Simulation summary

Calculations on PdNi5Te6Se2 (space group R3m) (at 2 GPa) with TM yield a DOS within ~0.4 eV of EF of 0.600 states/eV per atom.

Calculations on CsAsH (space group C2/m) with HSE yield a ΔEf of -0.35 eV/atom.

Calculations on MoCo5Si4 (space group P4/mmm) with GGA-PBEsol (remark: without LO-TO splitting) yield a maximum zone-center phonon frequency (no LO-TO splitting) of 403 cm⁻¹.

Calculations on Mg3HgZn4Se8 (space group P3m1) with PET-MAD-S 1.6 (machine-learned potential) yield a mean atomic volume of 24.9 Å^3/atom.

Calculations on Ga3In4As4Sb3 (space group R3m) (at 4 GPa) with r²SCAN yield a mean atomic volume of 26.9 Å^3/atom.

Calculations on La2GaO2 (space group I4/mmm) with HSE yield a DOS within ~0.2 eV of EF of 0.796 states/eV per atom.

With HISS, we obtain for Y4Au4SiGe3 (space group Cm) (+1.2% biaxial strain in the (010) plane) a theoretical bandgap of 0.00 eV.

With GGA-PBEsol, we obtain for TiCo3 (space group R-3m) a total magnetic moment per atom of 0.67 μ_B/atom.

Calculations on Sr4TiCoO8 (space group Cmmm) (at 12 GPa) with r²SCAN (remark: doubtful: the cells may be in different spin or electronic states, so their differences needn't come from the stated change) yield a density of 5.727 g/cc, an average nearest-neighbour interatomic distance of 2.028 Å and a ΔV/V of -7.253 %.

With HSE, we obtain for Ti9Cd3CN2 (space group P-3m1) a theoretical bandgap of 0.00 eV.

With GGA-PBEsol, we obtain for CaGe3Te4 (space group Pm) (remark: doubtful) a hole conductivity effective mass (directional harmonic mean) of 0.092 m0.

Calculations on In3Al5P6As2 (space group R3m) with GGA-PBEsol yield a mean atomic volume of 22.9 Å^3/atom.

Calculations on ordered InSe0.5S0.5 (space group P-6m2) with DFT-LDA yield a hole conductivity effective mass (directional harmonic mean) of 0.147 m0.

With BEEF-vdW, we obtain for Th2FeSnN2As2 (space group P-4m2) an optical reflectance for 589 nm light of 42.00 %, a n at 589 nm of 4.202, an Im(ñ) at 589 nm of 1.386, a n at 193 nm of 1.177 and an Im(ñ) at 193 nm of 2.173.

With HSE, we obtain for Hg4SSe2Te (space group R3m) (remark: doubtful: it includes the strain energy of another functional's geometry) a ΔEf of -0.25 eV/atom.

Calculations on RuCu3Al6 (space group P3m1) (+3.6% shear strain between [1-100] and [0001]) with GAM yield a DOS within ~0.2 eV of EF of 0.218 states/eV per atom, an E_strain of 4.458 meV per atom and a shear stress of 2.549 GPa.

With RPA@r2SCAN, we obtain for Nb3V3Fe2 (space group Fmmm) (Fmmm order with 50% unlike pairs) a ΔEf of 0.02 eV/atom.

With SevenNet-0 (machine-learned potential), we obtain for Nb6C5As (space group P-31m) a lowest Γ-point phonon frequency excluding acoustic modes (imaginary reported as negative) of 35.62 cm⁻¹.

Calculations on CeIrAl4Ga2 (space group P4/mmm) with GGA-PBEsol yield a bulk modulus B0 of 105 GPa.

Calculations on TiAgAl (space group P63/mmc) with EAM (force field) yield a single-crystal elastic constant C44 of 12.77 GPa, a Voigt-Reuss-Hill Poisson ratio ν_VRH of 0.383, a longitudinal sound speed in the polycrystalline material of 4.821 km s⁻¹, a transverse acoustic velocity vT in polycrystalline form of 2.103 km s⁻¹ and a θD from the mean sound velocity of 269.8 K.

Calculations on TaRhNi4 (space group F-43m) (-1% biaxial strain in the (111) plane) with GGA-PBEsol yield a mean atomic volume of 11.7 Å^3/atom.

Calculations on CrP (space group Cmcm) with GGA-PBEsol yield a density of 6.004 g/cc, an average nearest-neighbour interatomic distance of 2.232 Å, a cell length a of 2.969 Å, a lattice constant b of 7.954 Å, a c-axis lattice parameter of 3.887 Å and a mean distance between the phosphorus site and the 2 closest atoms of 2.262 Å. Measurements on CrP (Pnma) find a density of 5.5 g/cm³ (single crystal, 300 K, electrolytic crystals, specific gravity).

With r2SCAN+D3(BJ), we obtain for PtNb2Se6 (space group C2/m) (+1.6% biaxial strain in the (010) plane) a DOS within ~0.2 eV of EF of 0.173 states/eV per atom, an E_strain of 3.422 meV per atom and a direction-averaged in-plane stress σip (positive for tension) of 1.635 GPa.

Calculations on BeMg6Te7 (space group R3) with GGA-PBEsol yield a θD from the mean sound velocity of 197.7 K.

Calculations on Fe5Ga2Si (space group I4/mmm) with SevenNet-0 (machine-learned potential) yield a lowest Γ-point phonon frequency excluding acoustic modes (imaginary reported as negative) of 103.6 cm⁻¹.

With HSE, we obtain for HfPtGe (space group Pnma) (+1.5% biaxial strain in the (010) plane) an E_strain of 6.905 meV per atom and a direction-averaged in-plane stress σip (positive for tension) of 4.271 GPa.

With r²SCAN, we obtain for Au7Ni2In2 (space group C2/m) a density of 14.32 g/cc, an average nearest-neighbour interatomic distance of 2.672 Å, a cell length a of 8.424 Å, a lattice constant b of 9.813 Å, a c-axis lattice parameter of 5.388 Å and a conventional unit cell angle β of 116.0 °.

Calculations on C7H3F2N (space group P2_1/m) with HSE06+D3(BJ) yield a theoretical Eg^dir of 4.588 eV.

Calculations on Zn3STe2 (space group P3m1) (-0.5% uniaxial strain along [1-100]) with SevenNet-0+D3(BJ) (machine-learned potential) yield a mean atomic volume of 25.2 Å^3/atom.

Calculations on C8H18N2O4 (space group C2/m) (at 1 GPa) with r2SCAN+D3(BJ) yield a first-shell H bond distance (max.) of 1.091 Å and a ΔV/V of -5.619 %.

With PET-OMat-S+D3(BJ) (machine-learned potential), we obtain for CdSnO2 (space group Pmm2) a mean atomic volume of 17.0 Å^3/atom.

With PBEsol+DMFT, we obtain for HfFe3PtNi (space group Pmm2) (at 2.5 GPa) a highest long-lived on-site d-electron moment in the paramagnetic (PM) phase of 2.151 Bohr magnetons and a largest instantaneous d-shell moment m_inst of 2.543 Bohr magnetons.